Calculated properties

DFT (r2SCAN) gives ordered W0.5Mo0.5Al(110) (P4mm) (thickness t = 9.1 Å) a mean distance to the nearest neighbour of 2.623 Å, a distance between the film's outermost nuclei of 7.020 Å and a shortest distance between two atoms of 2.542 Å.
DFT (PBEsol) predicts that a (010) surface slab of ScTiGe4 (~9 Å thick, indexed on the ordered crystal's axes, outermost Sc replaced by Lu) has a mean distance to the nearest neighbour of 2.628 Å, a height between the outermost atoms of 7.788 Å and a distance from a replaced site to the nearest atom of the rest of the film of 2.786 Å.